Simulation summary

formula & symmetry & method & result & measured \\
\hline
trigonal In3GaSe2S2 & P3m1 & PBE+D3(BJ) & elastic modulus C33 39.66 GPa; elastic modulus C44 9.21 GPa; harmonic average of the effective mass of holes over crystal directions 0.296 m_0 & - \\
A-type lanthanum sesquioxide & - & r2SCAN meta-GGA & elastic modulus C33 135.2 GPa; elastic modulus C44 62.08 GPa; polycrystalline Poisson's ratio ν (Hill average) 0.355; polycrystalline longitudinal elastic wave velocity v_l 5.157 km s⁻¹; polycrystalline transverse sound velocity 2.447 km s⁻¹; Debye temperature (elastic) 322.8 K & Debye temperature 433 K \\